Simulation summary

orthorhombic AlPb3Pd2 (Fmm2) / HSEsol / calculated band-gap energy 0.0 eV
cubic AlPtTcTi (F-43m) / DFT (r2SCAN) / νH 0.262 / longitudinal wave velocity of the polycrystalline aggregate 6.078 km s⁻¹ / transverse acoustic velocity vT in polycrystalline form 3.451 km s⁻¹ / Debye temperature from elastic constants 469.5 K
trigonal CGe (P3m1), lattice fixed to that of SiC / WC / density of states N(E) averaged over approximately EF ± 0.2 eV 0.239 states/eV per atom
monoclinic Pd2PtZn6 (C2/m), biaxial ε∥ = -1.5%, (001) plane / r2SCAN+SOC / density of states N(E) averaged over approximately EF ± 0.2 eV 0.248 states/eV per atom
hexagonal Ir7Mo (P-6m2), lattice fixed to that of MoCo7 / AM05 (remark: doubtful) / density of states N(E) averaged over approximately EF ± 0.2 eV 0.641 states/eV per atom
tetragonal BaMgTe2 (P4/mmm) / DFT (r2SCAN) (remark: doubtful: the gap is so narrow that the bands may be inverted) / mh* (harmonic average over directions) 0.274 mₑ
monoclinic Ag2Se2SiTe2Zn (C2) / hybrid DFT (HSE06) / calculated band-gap energy 1.2 eV
rhombohedral NS3Sn (R-3) / rev-vdW-DF2 / density of states N(E) averaged over approximately EF ± 0.2 eV 0.250 states/eV per atom